Simulation summary

When a nitrogen atom occupying an oxygen lattice site paired with a fluorine atom occupying an oxygen lattice site in hexagonal La2O3 (defect charge -2, sites: O (6 × La at 2.73 Å) and O (4 × La at 2.37–2.45 Å)) is calculated with r²SCAN (remark: such values missed their lab check, which had only other elements), the initial-state La 3d core-level binding energy shift relative to the pristine crystal for an atom 2.1 Å from the defect center is -0.67 eV, the initial-state La 3d core-level binding energy shift relative to the pristine crystal for an atom 2.2 Å from the defect center is -0.59 eV, the initial-state La 3d core-level binding energy shift relative to the pristine crystal for an atom 2.8 Å from the defect center is -0.05 eV, the initial-state La 3d core-level binding energy shift relative to the pristine crystal for an atom 3.4 Å from the defect center is -0.15 eV, the initial-state La 3d core-level binding energy shift relative to the pristine crystal for an atom 3.5 Å from the defect center is -0.53 eV and the initial-state La 3d core-level binding energy shift relative to the pristine crystal for an atom 3.7 Å from the defect center is -0.45 eV.